transition-state theory on r²SCAN+rVV10 run on amorphous SiBCN network in which 8% of the atoms are hydrogen (simulation cell Si28B24N54C8H10), one NO molecule, at one cell's bottleneck, in a ring of 5 Si, 2 B and 7 N atoms, centred 1.27 Å from the nearest atom of the undisturbed glass, closest contact N to H 2.08 Å (remark: not checked against measurements; the glass is a bond-switching model; the search can miss sites where the gas takes an electron or reacts; may hold only below about 10^4 Pa; for the intact gas, which may also react with the glass; uncertain by an order of magnitude or more; a real film may be far more permeable) finished: log10 permeability coefficient (mol m⁻¹ s⁻¹ Pa⁻¹) for that cell at 25 °C, dilute gas = -29.0
r²SCAN+rVV10 run on parallel-plate capacitor of wurtzite-type Al0.67Sc0.33N(0001) with both Mo(110) plates grounded, 8 cation planes thick, ordered alloy with zigzag chains of the rarer cation, at -1% biaxial strain, bcc Mo strained to fit the film, abrupt single-domain model, at the interface that the polarization points toward (remark: not checked against measurements; the electrode is strained by up to 5.3%; the film reconstructed here) finished: density of atomic contacts across the interface between film-side N and electrode-side Mo = 3.7 per nm², d_min(N_film–Mo_electrode) = 2.30 Å, mean contact distance d(N_film–Mo_electrode) = 2.40 Å, density of atomic contacts across the interface between film-side Al and electrode-side Mo = 19.7 per nm², d_min(Al_film–Mo_electrode) = 2.60 Å, mean contact distance d(Al_film–Mo_electrode) = 2.99 Å
ωB97M-V/SMD//B3LYP-D4 run on aqueous oxidation of the Si-C bond in SiF3-CH2SiH3, a cluster model of SiC or SiCO, by H2O2, 3 additional explicit water molecules, 1 M etchant, stepwise oxidation (remark: this method missed its lab check) finished: free energy of the pre-reaction complex with respect to the isolated reactants at 25 °C = 31.3 kJ mol⁻¹, Gibbs free energy of the intermediate (adduct) relative to the separated reactants at 25 °C = 50.7 kJ mol⁻¹, Gibbs free energy of the product complex relative to the separated reactants at 25 °C = -281.1 kJ mol⁻¹
PBEsol run on perfect fcc lattice of iridium, uniaxial tensile strain perpendicular to (210) at 0 K, no Poisson contraction or shear, minimal cell precluding slip, positive in tension finished: tensile stress at 18% strain = 50.4 GPa, tensile stress at 21% strain = 50.4 GPa, tensile stress at 24% strain = 50.5 GPa, tensile stress at 27% strain = 50.6 GPa, tensile stress at 30% strain = 50.7 GPa, tensile stress at 30.75% strain = 50.7 GPa